Compound  Space group  System  measured  Functional  Result
CaCd2P2  P-3m1  -1.2% biaxial strain in the (0001) plane  -  PBE+D4  energy relative to the unstrained cell 2.896 meV/atom; mean in-plane stress, positive in tension -1.777 GPa
Ca₄TeSe₃  Pm-3m  -  -  GGA-PBEsol  volume 27 Å³ per atom
Ti2NbCN2  I4/mmm  -  -  r²SCAN  bulk modulus 298 GPa
SnPbTe₂  P4/mmm  -  -  GGA-PBEsol  volume 32 Å³ per atom
zinc-blende ZnS  F-43m  -1% uniaxial strain along [111]  -  PBE+D3(BJ)  energy relative to the unstrained cell 0.749 meV/atom; uniaxial stress, positive in tension -1.172 GPa
Cs2AgBiCl6 double perovskite  Fm-3m  at 4 GPa  Cs2AgBiCl6 (double perovskite, Fm-3m) at ambient pressure: a = 10.777 Å  GGA-PBEsol  lattice constant a 10.32 Å; density 4.800 g/cm³; mean distance to the nearest neighbour 2.764 Å; shortest distance from Cs to its first shell of neighbours 3.651 Å; longest distance from Cs to its first shell of neighbours 3.651 Å; change in volume -9.508 %
CsCl-type IrAl  -  -  -  GGA-PBEsol  volume 13 Å³ per atom
MgZn₂O₃  I4/mmm  uniaxial [001] strain of -2.25%  -  MS2  hole mass (harmonic mean over directions) 1.080 m_e; energy relative to the unstrained cell 2.841 meV/atom; uniaxial stress, positive in tension -4.667 GPa